First-principles data

glassy SiCaLaON (23.3 at.% Si, 15.8 at.% Ca, 4.8 at.% La, 29.2 at.% O and 26.9 at.% N) | r2SCAN+rVV10 (remark: a learned potential made the glass) | gravimetric density: 3.411 g/cm3 | Young's modulus of elasticity: 104 GPa | average coordination number of the cations: 5.00 | bond length (mean): 2.143 angstrom | formation energy E_f: -2.31 eV/atom
glassy aluminum titanium oxide (Ti/(Al+Ti) = 0.17) | r²SCAN (remark: a learned potential made the glass) | static relative permittivity εr: 11.0